First-principles data

With GGA-PBEsol, we obtain for a (10-11) slab of TiO (~7 Å thick, outermost O replaced by N) a mean NN distance of 1.940 Å, a thickness d from the bottommost to the topmost atom of 6.414 Å and a dNN between a substituted site and the rest of the film of 1.841 Å.

With PET-OMat-S (machine-learned potential), we obtain for TaPb2SiGe4 [P-42m] a formation energy per atom of 0.44 eV/atom.

Calculations on the neutral V_Cl defect in cubic antiperovskite Li3OCl (periodic cell with 40 atoms) with GGA-PBEsol yield a total spin moment per cell of 1 Bohr magnetons and a largest on-site spin moment of 0.012 Bohr magnetons.

Calculations on SiGe2N4 [Imma] with GGA-PBE yield a ρ of 5.658 g/cm³, a mean NN distance of 1.913 Å, a lattice constant a of 5.737 Å, a b of 5.766 Å, a lattice parameter c of 8.140 Å and an average distance between Si and its 4 nearest neighbours of 1.918 Å.

With optB86b-vdW, we obtain for a 2D slab of ordered SnTe0.25S0.75Se [P3m1] (2L) an electron affinity of 5.44 eV.

With GGA-PBEsol, we obtain for PtCuAl2 [P21] a theoretical bandgap of 0.00 eV.

With PET-OMat-S (machine-learned potential), we obtain for Mn2NiAuSb2 [R3m] (remark: without LO-TO splitting) a highest-frequency Γ mode without LO–TO splitting of 223 cm^-1.

Calculations on PdNiAlBi [Pmn2_1] with PET-OMat-S (machine-learned potential) yield a V/N of 17.4 Å3/atom.

With revTPSS, we obtain for a (001) slab of FeSi-type CoGe (13.9 Å thick film) (remark: doubtful: it includes the strain energy of another functional's geometry) an E_surf of 1.78 J m-2.

Calculations on a (11-20) slab of hcp Ti (5.8 Å thick film) with MACE-MPA-0 (machine-learned potential) yield an E_surf of 1.78 J m-2. Measurements on Ti (P63/mmc) find a mean surface energy of 1.7 J/m².

Calculations on a (010) slab of AuCu4Al5 [Cm] (8.2 Å thick film) with PET-OMat-S (machine-learned potential) yield an E_surf of 1.11 J m-2.

With PBE+D3(BJ), we obtain for TaMo3S8 [P-6m2] a lattice constant a of 3.191 Å and a lattice parameter c of 24.01 Å.

With GGA-PBEsol, we obtain for Cr substituting for Ni (4-fold site) in LaNi2As2 [Cmme] (1 in 12) an electronic density of states near the Fermi level (within about 0.4 eV) of 0.509 states/eV per atom, a spin polarization ratio near the Fermi energy of 1.79 %, a total spin moment per cell of 2.667 Bohr magnetons and a largest on-site spin moment of 2.385 Bohr magnetons.

With PET-OMAD-S (machine-learned potential), we obtain for the (11-20) surface of Cd4S3Se [P3m1] (10.6 Å film) an E_surf of 0.35 J m-2.

Calculations on the P_Si defect (site 2 of 3) in ordered Ge0.25Si0.75 [Pmm2] (+1% biaxial strain in the (100) plane (cubic {110}), 1 in 24 substituted) with GFN1-xTB (tight binding) yield a theoretical E_gap (HOMO-LUMO) of 0.000 eV.

Calculations on a (110) slab of zinc-blende Si0.5Ge0.5 (9.9-Å-thick slab passivated with hydrogen) with GGA-PBE yield an ionization potential (IP) of 4.55 eV.

Calculations on a (010) slab of ordered Sb2Te2.5Se0.5 [Cm] (8.5 Å thick film) with DFT-LDA yield an ionization potential (IP) of 4.98 eV.

Calculations on the neutral Se_Mo defect (next to 6 Te) in MoSeTe [P-6m2] (periodic cell with 24 atoms) with DFT-LDA (remark: doubtful: the moment doesn't fit the electron count, so bands are partly filled on this k-mesh) yield a total spin moment per cell of 0.666 Bohr magnetons and a largest on-site spin moment of 0.320 Bohr magnetons.

Calculations on Sc3Cu2AuSi3 [Amm2] with vdW-DF2 yield a V/N of 17.4 Å3/atom.

With PET-OMAD-S (machine-learned potential), we obtain for the Br_Se defect (site 2 of 3) in PtSeTe [Cm] (on 1 of 9 sublattice sites) a substitution energy of 0.48 eV.

With GGA-PBE, we obtain for a (100) slab of ordered InP0.4As0.4Sb0.2 [I-4m2] (8.6 Å thick film) (remark: doubtful: it includes the strain energy of another functional's geometry) an E_surf of 0.44 J m-2.

Calculations on a (001) slab of WGeSi (film thickness ca. 12 Å, Miller indices {110} in the underlying tetragonal lattice, Ta substitution at the outermost Ge positions) with GGA-PBEsol yield an electronic density of states near the Fermi level (within about 0.2 eV) of 0.447 states/eV per atom.

Calculations on the Si_N defect in Ga4P3N [P-43m] (on 1 of 4 sublattice sites) with MACE-MPA-0 (machine-learned potential) yield a substitution energy of 0.09 eV.

Calculations on a (001) slab of rock-salt ScN (4.5 Å thick film) with GGA-PBE yield a theoretical bandgap of 0.48 eV. In the lab, bulk ScN (Fm-3m) shows a band gap of 0.9 eV.

With PET-MAD-S 1.6 (machine-learned potential), we obtain for a (010) slab of ordered Ta0.5Nb0.5P2 [Cm] (6.5 Å thick film) an E_surf of 1.98 J m-2.

Calculations on the (110) surface of chalcopyrite AgGaS2 [I-42d] (8.0 Å film) with GGA-PBE yield a theoretical bandgap of 1.72 eV. As measured, bulk AgGaS2 (chalcopyrite, I-42d) has a band gap of 2.7 eV (298 K).

Calculations on the (11-20) surface of CoNi2Si6 [P-3m1] (7.6 Å film) with GGA-PBE yield a mean NN distance of 2.321 Å, a slab thickness d between the centres of the outermost atoms of 5.848 Å and a shortest interatomic contact of 2.296 Å.

With GGA-PBE, we obtain for LaSc3Co4Te4 [P-43m] (remark: doubtful) a harmonic mean of the directional hole effective masses of 0.357 m_e.

With rev-vdW-DF2, we obtain for a (100) slab of TiGaSb [Fdd2] (6.6 Å thick film) a theoretical bandgap of 0.00 eV.

Calculations on rock-salt NbC with GGA-PBEsol yield an electronic density of states near the Fermi level (within about 0.4 eV) of 0.361 states/eV per atom.

With DFT-LDA, we obtain for a 2D slab of Sn3S2Se4 [Cm] (2L) (remark: doubtful) an electron effective mass m* of 0.31 m_e.

With GGA-PBE, we obtain for the (001) surface of FeB-type YNi [Pnma] (5.5 Å film) a mean NN distance of 2.566 Å, a slab thickness d between the centres of the outermost atoms of 4.130 Å and a shortest interatomic contact of 2.494 Å.